First-principles data

crystal	space group	functional	remark	formation enthalpy [eV/atom]
LuPd2Ge2	I4/mmm	MS2	doubtful: it includes the strain energy of another functional's geometry	-0.77
Ti3CN2	Cm	DFT-PBEsol	-	-1.11
Hg2SSe	P63mc	DFT-PBEsol	-	-0.20
Be3ZnAt8	C2	optB86b-vdW	doubtful: it includes the strain energy of another functional's geometry	-0.52
LaAu2ZnGa2	P-3m1	OFR2	-	-0.55
CuZnAs	P63mc	DFT (LDA)	doubtful: it includes the strain energy of another functional's geometry	-0.01
RbKAg2Se2	P4mm	PET-MAD-S 1.6 (machine-learned potential)	-	-0.80
CuHf2Bi3	P-4m2	WC	doubtful: it includes the strain energy of another functional's geometry	-0.12